NbCu$_4$ (I4/m) / r²SCAN+rVV10 / volume: 13 Å³ per atom
CdHg2ZnTe3S (Pm) / DFT (PBEsol) / volume: 30 Å³ per atom
Ca$_2$NiSbO$_6$ (Fm$\bar{3}$m) / DFT (PBEsol) / volume: 11 Å³ per atom
Mg$_3$AsCl$_3$ (Pm$\bar{3}$m) / PET-OMAD-S (machine-learned potential) / volume: 21 Å³ per atom